Calculated properties

A neutral Y antisite on the Sb site in K2YSbS4 (P2/m, #10) (relative to the pure elements, supercell of 32 atoms) was studied in MACE-MPA-0 (machine-learned potential), where its defect formation energy equals -4.83 eV.
Within DFT (PBEsol), a neutral Cu-site vacancy in AuCu2InS4 (I-42m, #121) (relative to the pure elements, supercell of 32 atoms) is found to have a defect formation energy of 1.57 eV.